| formula | system | method | smallest bonded Ga–N distance [Å] | longest Ga-N bond distance [Å] | d(Ga–N_ads) [Å] |
|---|---|---|---|---|---|
| clean GaN(10$\bar{1}$0) | surface Ga atom (bonded to 3 N, and to N of the adsorbate; level with the adsorbate-free surface's top heavy atom) beside intact adsorbed pyridine, adsorbate coverage of 1.01 per nm² | r2SCAN+rVV10 | 1.85 | 1.94 | 2.07 |